DFT results

Within PBEsol, Fe6Mo2CrSi3 (Immm) is found to have a net moment of 0.46 μB per atom.
Within PBEsol, AgCuNi2O4 (P-6m2) is found to have a net moment of 0.23 μB per atom.